First-principles data

According to RPBE//rev-vdW-DF2, CHNH* dissociation into CH* and NH* on the Al-terminated θ-CuAl₂(001) surface has an ETS − EIS, with the adsorbed reactant as initial state of 1.03 eV.

According to RPBE//rev-vdW-DF2, the breakup of surface-bound CHCHCCHCH into surface-bound CHCHCCHC and H fragments on (021)-oriented, Si-terminated C49 TiSi₂ (crystal axes chosen so that a < c < b) has an ETS − EIS, with the adsorbed reactant as initial state of 0.81 eV.

According to rev-vdW-DF2, the dissociation of CH₃NH* into CH₃* and NH* on Mo/N-terminated β-Mo₂N(001) (remark: this method missed its lab check) has an ETS − EIS, with the adsorbed reactant as initial state of 1.54 eV.

According to rev-vdW-DF2, the elementary step CHF₂* + * → CF₂* + H* on Rh(111) (remark: this method missed its lab check) has an ETS − EIS, with the adsorbed reactant as initial state of 0.35 eV.

At the optB88-vdW//rev-vdW-DF2 level, loss of the last ligand from Al(N(CH₃)₂)* to form Al* and N(CH₃)₂* on Mo(321) (remark: the same calculation in rev-vdW-DF2 missed its lab check) shows an ETS − EIS, with the adsorbed reactant as initial state of 0.51 eV.

At the r2SCAN+rVV10//rev-vdW-DF2 level, the reaction CNH* → CN* + H* on Al/Ni-terminated NiAl(110) (remark: the same calculation in rev-vdW-DF2 missed its lab check) shows an ETS − EIS, with the adsorbed reactant as initial state of 0.95 eV.

According to rev-vdW-DF2, *WOF → *WF + *O on t-WSi₂(112) (tetragonal phase, Si-terminated) (remark: this method missed its lab check) has an ETS − EIS, with the adsorbed reactant as initial state of 1.26 eV.

At the RPBE//rev-vdW-DF2 level, the elementary step Zn(C₂H₅)₂F* + * → Zn(C₂H₅)₂* + F* on Ru(0001) (remark: only an estimate, as no saddle converged; a reactant or product has no intact minimum; further bonds break past the saddle; the top lies below the separated reactants or products) shows an ETS − EIS, with the adsorbed reactant as initial state of -0.19 eV.

According to optB88-vdW//rev-vdW-DF2, the elementary step WOF* + * → WF* + O* on W(110) (remark: the same calculation in rev-vdW-DF2 missed its lab check) has an ETS − EIS, with the adsorbed reactant as initial state of 0.88 eV.

According to RPBE//rev-vdW-DF2, the elementary step BHF* + * → BH* + F* on Ir(211) has an ETS − EIS, with the adsorbed reactant as initial state of 1.03 eV.

According to RPBE//rev-vdW-DF2, the elementary step SiF₃I* → SiF₃* + I* on the Ni-terminated (100) surface of δ-Ni₂Si (axes b < a < c) (remark: DFT didn't follow the whole path) has an ETS − EIS, with the adsorbed reactant as initial state of 0.43 eV and a transition-state energy relative to the gas-phase reactant of 0.34 eV.

According to r2SCAN+rVV10//rev-vdW-DF2, the surface reaction SiH₂OC(CH₃)(CHC(CH₃)(O))(ads) → SiHOC(CH₃)(CHC(CH₃)(O))(ads) + H(ads) on CsCl-type RuSi(110) with Ru/Si termination (remark: the same calculation in rev-vdW-DF2 missed its lab check) has an ETS − EIS, with the adsorbed reactant as initial state of 0.55 eV.

According to rev-vdW-DF2, the reaction CHC* → CH* + C* on Si-terminated TiSi(210) (axes b < c < a) (remark: this method missed its lab check; the surface itself rearranges) has an ETS − EIS, with the adsorbed reactant as initial state of 1.08 eV.

At the r2SCAN+rVV10//rev-vdW-DF2 level, the splitting of surface-bound OH into adsorbed hydrogen and oxygen atoms on Al/Sc-terminated Al₃Sc(111) (remark: the same calculation in rev-vdW-DF2 missed its lab check) shows an ETS − EIS, with the adsorbed reactant as initial state of 1.01 eV.

According to RPBE//rev-vdW-DF2, the reaction Ni(CH2CHCH2)(Cp)* → Ni(CH2CHCH)(Cp)* + H* on Ni(111) (remark: the barrier may be too low, as DFT didn't follow the whole path; the reactant is unbound in this method, so this means little) has an ETS − EIS, with the adsorbed reactant as initial state of 0.40 eV.

At the r2SCAN+rVV10//rev-vdW-DF2 level, CH₃NH₂(a) → CH₂NH₂(a) + H(a) on the Al-terminated (100) face of RuAl (remark: the same calculation in rev-vdW-DF2 missed its lab check; the program warned about an electronic state) shows an ETS − EIS, with the adsorbed reactant as initial state of 1.53 eV.